First-principles data

Crystal & Symmetry & Case & Theory & Remark & Quadrupole coupling eQVzz/h of ⁴⁷Ti [MHz] \\
\hline
rutile TiO₂ & No. 136 & V(O) defect, charge +1, spin 1/2, about Cs symmetry, nucleus: Ti with 6 O at 1.87 to 2.02 Å, 2.82 Å from the atom with the most spin & DD-PBE0 on HSE06 geometries & not checked against measurements; the defect's images may have set the spin's place; its structure isn't quite that of the measured centre & 26.2 \\